First-principles data

Q: What does hybrid DFT (HSE06) give for TaV2Si6 [C222]?
A: The density of states N(E) averaged over approximately E<sub>F</sub> ± 0.4 eV is 0.286 states/eV per atom.

Q: What does r2SCAN+rVV10 give for MnFeCo<sub>2</sub>As<sub>2</sub> [Pmc2<sub>1</sub>]?
A: The magnetization M is 1.17 μB per atom.

Q: What does HSEsol give for a (11-20)-oriented AlGeP surface [P3m1] (slab thickness = 7.8 Å)?
A: The computed minimum direct band gap is 1.122 eV.

Task: estimate the PBEsol+SOC result for the (100) surface of Pr2Pt2In [P4/mbm] (3.9 Å film).
Answer: computed E<sub>gap</sub> 0.00 eV